Simulation summary

[PBEsol ΔSCF on r²SCAN+rVV10 geometries] Si3N4(0001) (β phase, NH2: 6.0 nm⁻², NH: 6.0 nm⁻²), Si atom (in a molecule with no bond to the surface; bonded to H and 3 N) of intact adsorbed SiH(NMe2)3, coverage 0.67 per nm² (remark: not checked against measurements): core-level Si 2p3/2 binding-energy shift (relative to Si bonded to H and 3 N in gaseous SiH(NMe2)3) = -0.46 eV